Calculated properties

crystal & space group & system & functional & compression modulus [GPa] \\
\hline
monoclinic Cd$_2$Si$_2$PAs$_3$ & Cm & P1 ordered phase, 50% dissimilar pairs & PET-OMat-S (machine-learned potential) & 56 \\